Computed values

| crystal | symmetry | theory | net moment [μB per atom] |
|---|---|---|---|
| Ir7 Ni3 | No. 12 | DFT-r2SCAN | 0.5 |
| Nb1 Se6 V1 | No. 11 | r2SCAN+D4 | 0.0 |